First-principles data

At the PET-OMat-S (machine-learned potential) level, MnFeZnAl3 (space group I4/mmm) (remark: doubtful: it relaxed to a cell whose proportions differ from the given one's by over 8%) shows a stiffness matrix element C44 of 71.73 GPa, an isotropic Poisson ratio (VRH) of 0.351, a longitudinal acoustic velocity (polycrystalline average) of 5.729 km/s, an isotropic aggregate V$_S$ of 2.743 km/s and a Debye temperature Θ$_D$ from the average sound velocity of 388.3 K. According to GGA-PBEsol, Al3 In2 P2 Sb3 (space group R3m) has a stiffness matrix element C44 of 25.05 GPa, an isotropic Poisson ratio (VRH) of 0.290, a H$_V$ (empirical estimate) of 4.187 GPa, a longitudinal acoustic velocity (polycrystalline average) of 4.590 km/s, an isotropic aggregate V$_S$ of 2.495 km/s and a Debye temperature Θ$_D$ from the average sound velocity of 274.6 K. According to PET-OMAD-S (machine-learned potential), Ge1 Hf1 Te1 (space group P4/nmm) has a stiffness matrix element C44 of 68.68 GPa, an isotropic Poisson ratio (VRH) of 0.257, a longitudinal acoustic velocity (polycrystalline average) of 4.157 km/s, an isotropic aggregate V$_S$ of 2.377 km/s and a Debye temperature Θ$_D$ from the average sound velocity of 286.0 K. According to PET-OMat-S (machine-learned potential), Se1 Te5 Zn6 (space group P$\bar{4}$m2) has a stiffness matrix element C44 of 29.05 GPa, an isotropic Poisson ratio (VRH) of 0.291, a longitudinal acoustic velocity (polycrystalline average) of 3.682 km/s, an isotropic aggregate V$_S$ of 1.998 km/s and a Debye temperature Θ$_D$ from the average sound velocity of 217.2 K. According to GGA-PBEsol, Pt6Te3Se (space group R3) has a stiffness matrix element C44 of 24.75 GPa, an isotropic Poisson ratio (VRH) of 0.374, a longitudinal acoustic velocity (polycrystalline average) of 3.551 km/s, an isotropic aggregate V$_S$ of 1.593 km/s and a Debye temperature Θ$_D$ from the average sound velocity of 196.4 K. At the GGA-PBEsol level, Ag2 Be1 Si1 Te4 (space group I$\bar{4}$2m) shows a stiffness matrix element C44 of 24.86 GPa, an isotropic Poisson ratio (VRH) of 0.345, a longitudinal acoustic velocity (polycrystalline average) of 3.643 km/s, an isotropic aggregate V$_S$ of 1.772 km/s and a Debye temperature Θ$_D$ from the average sound velocity of 196.7 K. According to GGA-PBEsol, MgScPtZn intermetallic (space group F$\bar{4}$3m) has a stiffness matrix element C44 of 68.62 GPa, a free-carrier plasma energy averaged over all directions of 5.731 eV, a mean ρ$_0$ × λ over crystal directions of 9.809 10⁻¹⁶ Ω m², an isotropic Poisson ratio (VRH) of 0.325, a longitudinal acoustic velocity (polycrystalline average) of 4.453 km/s and an isotropic aggregate V$_S$ of 2.270 km/s. According to PET-MAD-S 1.6 (machine-learned potential), ZrAuGa$_2$ intermetallic (space group P4/mmm) has a stiffness matrix element C44 of 57.95 GPa, an isotropic Poisson ratio (VRH) of 0.297, a longitudinal acoustic velocity (polycrystalline average) of 3.988 km/s, an isotropic aggregate V$_S$ of 2.144 km/s and a Debye temperature Θ$_D$ from the average sound velocity of 274.9 K.